{"compound": "CH3CC(a) → CH3C(a) + C(a) on the ruthenium (0001) surface", "method": "r²SCAN+rVV10//rev-vdW-DF2", "remark": "the same calculation in rev-vdW-DF2 missed its lab check", "activation barrier from the adsorbed reactant [eV]": 0.98}
{"compound": "the reaction Al(CH3)Cl2* → AlCl2* + CH3* on Mo(111)", "method": "r²SCAN+rVV10//rev-vdW-DF2", "remark": "the same calculation in rev-vdW-DF2 missed its lab check", "activation barrier from the adsorbed reactant [eV]": 0.58, "energy of the transition state relative to the gas-phase reactant [eV]": -3.44}